[r²SCAN] LaCuAs (P6_3/mmc, No. 194): heat of formation = -1.06 eV atom⁻¹
[r²SCAN] Gd3YAl4O12 (Pm, No. 6): heat of formation = -3.59 eV atom⁻¹
[r²SCAN] U3MnSb5 (P6_3/mcm, No. 193): heat of formation = -0.59 eV atom⁻¹
[r²SCAN] ZrWGe (Pnma, No. 62): heat of formation = -0.53 eV atom⁻¹
[r²SCAN] ZrIrSi (P-62m, No. 189): heat of formation = -1.16 eV atom⁻¹
[r2SCAN+U] K2SrNpO4 (P2/m, No. 10): heat of formation = -2.74 eV atom⁻¹
[r2SCAN+rVV10] CsRbHBr3 (Cmcm, No. 63): heat of formation = -1.40 eV atom⁻¹
[r²SCAN] ZnV2O6 (zinc metavanadate) (P-31m, No. 162): heat of formation = -2.24 eV atom⁻¹
[r2SCAN+rVV10] Hg5Te4Se (R3m, No. 160): heat of formation = -0.17 eV atom⁻¹
[r2SCAN+rVV10] Na3LaSc2Se6 (C2/m, No. 12): heat of formation = -1.88 eV atom⁻¹
[r²SCAN] CoNi2Pt3 (Cmmm, No. 65): heat of formation = -0.13 eV atom⁻¹
[r²SCAN] Zr6PtZn (I4/mmm, No. 139): heat of formation = -0.34 eV atom⁻¹
[r²SCAN] Er5Ge3C (P6_3/mcm, No. 193): heat of formation = -0.89 eV atom⁻¹
[r²SCAN] TaCoRuZn (F-43m): heat of formation = -0.29 eV atom⁻¹
[r²SCAN] MnCoAs2 (Pmc2_1, No. 26): heat of formation = -0.26 eV atom⁻¹
[r²SCAN] NpAu2Si2 (I4/mmm, No. 139): heat of formation = -0.52 eV atom⁻¹
[r²SCAN] Mn2Pd9Bi (P4/mmm): heat of formation = -0.32 eV atom⁻¹
[r²SCAN] K2CaP4O12 (I-4, No. 82): heat of formation = -2.59 eV atom⁻¹
[r²SCAN] Sr3ZnRu2O9 (P-3m1): heat of formation = -2.13 eV atom⁻¹
[r²SCAN] Tl3AuO6 (P-1, No. 2): heat of formation = -0.62 eV atom⁻¹
[r²SCAN] KCoS2 (P-3m1, No. 164): heat of formation = -0.80 eV atom⁻¹
[r²SCAN] CaRhSn3 (I4mm, No. 107): heat of formation = -0.50 eV atom⁻¹
[r²SCAN] Ni2PdTe4 (Fd-3m, No. 227): heat of formation = -0.27 eV atom⁻¹
[r2SCAN+rVV10] Y4Bi2PSe (P2/m, No. 10): heat of formation = -1.54 eV atom⁻¹
[r²SCAN] KLiMoO4 (lithium potassium molybdate) (Cc, No. 9): heat of formation = -2.31 eV atom⁻¹
[r²SCAN] La4YSn3 (I4/mcm, No. 140): heat of formation = -0.85 eV atom⁻¹
[r²SCAN] RbLi4Ag3F12 (Im-3, No. 204): heat of formation = -2.23 eV atom⁻¹
[r2SCAN+U] Tl2V5O13 (I4mm, No. 107): heat of formation = -2.17 eV atom⁻¹
[r²SCAN] Cu7Ag (Pmmm): heat of formation = 0.06 eV atom⁻¹
[r2SCAN+rVV10] RaH2Br4 (Fdd2): heat of formation = -1.17 eV atom⁻¹
[r²SCAN] RhPt2 (P-3m1): heat of formation = -0.01 eV atom⁻¹
[r²SCAN] Ta5Nb3 (P4/mmm, No. 123): heat of formation = 0.00 eV atom⁻¹